DFT results

formula & space group & method & result \\
\hline
LuRuB2 & Pnma & DFT (r2SCAN) & spin polarisation of the current, negative for the minority spin 0.0 %; lowest plasma frequency of any direction 2.00 eV; highest plasma frequency of any direction 2.21 eV; resistivity times mean free path 22.3 10⁻¹⁶ Ω m²; resistivity times mean free path, along the best axis 20.2 10⁻¹⁶ Ω m²; resistivity times mean free path, along the worst axis 24.0 10⁻¹⁶ Ω m² \\
4Hb-tantalum disulphide & - & DFT (r2SCAN) & spin polarisation of the current, negative for the minority spin 0.0 %; lowest plasma frequency of any direction 1.09 eV; highest plasma frequency of any direction 4.25 eV; resistivity times mean free path 17.1 10⁻¹⁶ Ω m²; resistivity times mean free path, along the best axis 11.8 10⁻¹⁶ Ω m²; resistivity times mean free path, along the worst axis 178.5 10⁻¹⁶ Ω m² \\
Y3Ag5 & P-62m & DFT (r2SCAN) & spin polarisation of the current, negative for the minority spin 0.0 % \\
Ba2Hg & I4/mmm & r²SCAN+rVV10 & spin polarisation of the current, negative for the minority spin 0.0 %; root-mean-square Fermi velocity 4.62 10⁵ m/s; lowest plasma frequency of any direction 3.29 eV; resistivity times mean free path 18.4 10⁻¹⁶ Ω m²; resistivity times mean free path, along the best axis 16.7 10⁻¹⁶ Ω m²; resistivity times mean free path, along the worst axis 23.0 10⁻¹⁶ Ω m² \\
CsCu2Ti2Te8 & Cm & r²SCAN+rVV10 & spin polarisation of the current, negative for the minority spin 0.0 %; root-mean-square Fermi velocity 5.49 10⁵ m/s; lowest plasma frequency of any direction 0.52 eV; resistivity times mean free path 52.2 10⁻¹⁶ Ω m²; resistivity times mean free path, along the best axis 33.0 10⁻¹⁶ Ω m²; resistivity times mean free path, along the worst axis 675.9 10⁻¹⁶ Ω m² \\
Cs3K4I & R-3m & DFT (r2SCAN) & spin polarisation of the current, negative for the minority spin 0.0 %; lowest plasma frequency of any direction 0.80 eV; highest plasma frequency of any direction 2.93 eV; resistivity times mean free path 48.7 10⁻¹⁶ Ω m²; resistivity times mean free path, along the best axis 34.2 10⁻¹⁶ Ω m²; resistivity times mean free path, along the worst axis 313.7 10⁻¹⁶ Ω m² \\
Th4Si3Te2 & P-3m1 & DFT (r2SCAN) & spin polarisation of the current, negative for the minority spin 0.0 %; highest plasma frequency of any direction 4.18 eV; resistivity times mean free path 25.4 10⁻¹⁶ Ω m²; resistivity times mean free path, along the best axis 17.3 10⁻¹⁶ Ω m²; root-mean-square Fermi velocity 5.58 10⁵ m/s \\
NaOs3O9 & P-3m1 & DFT (PBEsol) & spin polarisation of the current, negative for the minority spin 0.0 % \\
Sr2NbO4 & P4/mmm & r²SCAN+rVV10 & spin polarisation of the current, negative for the minority spin 0.0 %; root-mean-square Fermi velocity 5.89 10⁵ m/s; lowest plasma frequency of any direction 0.31 eV; resistivity times mean free path 29.0 10⁻¹⁶ Ω m²; resistivity times mean free path, along the best axis 19.4 10⁻¹⁶ Ω m²; highest plasma frequency of any direction 3.90 eV \\
ScNiP & Pnma & DFT (r2SCAN) & spin polarisation of the current, negative for the minority spin 0.0 %; lowest plasma frequency of any direction 0.56 eV; highest plasma frequency of any direction 0.96 eV; resistivity times mean free path 282.6 10⁻¹⁶ Ω m²; resistivity times mean free path, along the best axis 176.0 10⁻¹⁶ Ω m²; resistivity times mean free path, along the worst axis 439.0 10⁻¹⁶ Ω m² \\
RaZr4S8 & P2/m & DFT (r2SCAN) & spin polarisation of the current, negative for the minority spin 0.0 %; lowest plasma frequency of any direction 0.59 eV; highest plasma frequency of any direction 3.29 eV; resistivity times mean free path 32.8 10⁻¹⁶ Ω m²; resistivity times mean free path, along the best axis 19.9 10⁻¹⁶ Ω m²; resistivity times mean free path, along the worst axis 508.7 10⁻¹⁶ Ω m² \\
V2MoB4 & Immm & DFT (PBE) & spin polarisation of the current, negative for the minority spin 0.0 % \\
Pd2Be & I4/mmm & DFT (r2SCAN) & spin polarisation of the current, negative for the minority spin 0.0 %; lowest plasma frequency of any direction 6.62 eV; highest plasma frequency of any direction 7.41 eV; resistivity times mean free path 9.1 10⁻¹⁶ Ω m²; resistivity times mean free path, along the best axis 8.7 10⁻¹⁶ Ω m²; resistivity times mean free path, along the worst axis 10.0 10⁻¹⁶ Ω m² \\
Fe2P-type dinickel phosphide & - & DFT (r2SCAN) & spin polarisation of the current, negative for the minority spin 0.0 %; lowest plasma frequency of any direction 3.53 eV; highest plasma frequency of any direction 3.88 eV; resistivity times mean free path 12.3 10⁻¹⁶ Ω m²; resistivity times mean free path, along the best axis 11.8 10⁻¹⁶ Ω m²; resistivity times mean free path, along the worst axis 13.4 10⁻¹⁶ Ω m² \\
CaAu & Pm-3m & DFT (r2SCAN) & spin polarisation of the current, negative for the minority spin 0.0 % \\
SrNiSn4 & Cmcm & DFT (PBE) & spin polarisation of the current, negative for the minority spin 0.0 %; ratio of the highest to the lowest plasma frequency 1.09 \\
low-temperature covellite (cupric sulfide) & - & r²SCAN+rVV10 & spin polarisation of the current, negative for the minority spin 0.0 % \\
NdOs2Ir2B4 & P-4 & r²SCAN+rVV10 & spin polarisation of the current, negative for the minority spin 0.0 %; root-mean-square Fermi velocity 3.20 10⁵ m/s; lowest plasma frequency of any direction 1.22 eV; resistivity times mean free path 29.2 10⁻¹⁶ Ω m²; resistivity times mean free path, along the best axis 12.4 10⁻¹⁶ Ω m²; resistivity times mean free path, along the worst axis 91.7 10⁻¹⁶ Ω m² \\
SrIn2 & P63/mmc & r²SCAN+rVV10 & spin polarisation of the current, negative for the minority spin 0.0 %; root-mean-square Fermi velocity 5.27 10⁵ m/s; lowest plasma frequency of any direction 1.15 eV; resistivity times mean free path 108.3 10⁻¹⁶ Ω m²; resistivity times mean free path, along the best axis 89.2 10⁻¹⁶ Ω m²; resistivity times mean free path, along the worst axis 189.8 10⁻¹⁶ Ω m² \\
RbY3Zn4Te2 & R3m & DFT (r2SCAN) & spin polarisation of the current, negative for the minority spin 0.0 %; lowest plasma frequency of any direction 0.17 eV; highest plasma frequency of any direction 2.66 eV; resistivity times mean free path 45.7 10⁻¹⁶ Ω m²; resistivity times mean free path, along the best axis 30.6 10⁻¹⁶ Ω m²; root-mean-square Fermi velocity 3.70 10⁵ m/s \\
Sc3Zr & P6_3/mmc & DFT (PBEsol) & spin polarisation of the current, negative for the minority spin 0.0 %; ratio of the highest to the middle plasma frequency 1.7 \\
LiTi3O4 & Pm-3m & DFT (r2SCAN) & spin polarisation of the current, negative for the minority spin 5 %; lowest plasma frequency of any direction 5.35 eV; highest plasma frequency of any direction 5.35 eV; resistivity times mean free path 8.2 10⁻¹⁶ Ω m²; resistivity times mean free path, along the best axis 8.2 10⁻¹⁶ Ω m²; resistivity times mean free path, along the worst axis 8.2 10⁻¹⁶ Ω m² \\
La2Cu2Br & P-6m2 & r²SCAN+rVV10 & spin polarisation of the current, negative for the minority spin 0.0 % \\
SrCu & Cmcm & DFT (r2SCAN) & spin polarisation of the current, negative for the minority spin 0.0 % \\
Os2TiAl & Fm-3m & DFT (r2SCAN) & spin polarisation of the current, negative for the minority spin 0.0 %; lowest plasma frequency of any direction 4.80 eV; highest plasma frequency of any direction 4.80 eV; resistivity times mean free path 9.9 10⁻¹⁶ Ω m²; resistivity times mean free path, along the best axis 9.9 10⁻¹⁶ Ω m²; resistivity times mean free path, along the worst axis 9.9 10⁻¹⁶ Ω m² \\
CoBe12 & I4/mmm & DFT (PBE) & spin polarisation of the current, negative for the minority spin 0.0 %; ratio of the highest to the lowest plasma frequency 1.16 \\
Co3RhGe4 & R3 & DFT (r2SCAN) & spin polarisation of the current, negative for the minority spin 0.0 %; lowest plasma frequency of any direction 0.98 eV; highest plasma frequency of any direction 1.12 eV; resistivity times mean free path 79.3 10⁻¹⁶ Ω m²; resistivity times mean free path, along the best axis 73.8 10⁻¹⁶ Ω m²; resistivity times mean free path, along the worst axis 93.5 10⁻¹⁶ Ω m² \\
Sr2InN & Cmcm & r²SCAN+rVV10 & spin polarisation of the current, negative for the minority spin 0.0 %; root-mean-square Fermi velocity 4.00 10⁵ m/s; lowest plasma frequency of any direction 0.81 eV; resistivity times mean free path 34.4 10⁻¹⁶ Ω m²; resistivity times mean free path, along the best axis 18.2 10⁻¹⁶ Ω m²; resistivity times mean free path, along the worst axis 206.5 10⁻¹⁶ Ω m² \\
Y3In5 & Cmcm & DFT (r2SCAN) & spin polarisation of the current, negative for the minority spin 0.0 %; lowest plasma frequency of any direction 2.70 eV; highest plasma frequency of any direction 3.39 eV; resistivity times mean free path 24.9 10⁻¹⁶ Ω m²; resistivity times mean free path, along the best axis 21.7 10⁻¹⁶ Ω m²; resistivity times mean free path, along the worst axis 30.5 10⁻¹⁶ Ω m² \\
NiBi6Cl & C2/m & r²SCAN+rVV10 & spin polarisation of the current, negative for the minority spin 0.0 %; root-mean-square Fermi velocity 5.17 10⁵ m/s; lowest plasma frequency of any direction 1.20 eV; resistivity times mean free path 44.4 10⁻¹⁶ Ω m²; resistivity times mean free path, along the best axis 18.4 10⁻¹⁶ Ω m²; resistivity times mean free path, along the worst axis 161.0 10⁻¹⁶ Ω m² \\
KPd6B2 & P-31m & DFT (r2SCAN) & spin polarisation of the current, negative for the minority spin 0.0 %; lowest plasma frequency of any direction 1.96 eV; highest plasma frequency of any direction 5.98 eV; resistivity times mean free path 16.4 10⁻¹⁶ Ω m²; resistivity times mean free path, along the best axis 11.7 10⁻¹⁶ Ω m²; resistivity times mean free path, along the worst axis 86.4 10⁻¹⁶ Ω m² \\
B2 TaRu & Pm-3m & DFT (r2SCAN) & spin polarisation of the current, negative for the minority spin 33 %; lowest plasma frequency of any direction 6.41 eV; highest plasma frequency of any direction 6.41 eV; resistivity times mean free path 6.5 10⁻¹⁶ Ω m²; resistivity times mean free path, along the best axis 6.5 10⁻¹⁶ Ω m²; resistivity times mean free path, along the worst axis 6.5 10⁻¹⁶ Ω m² \\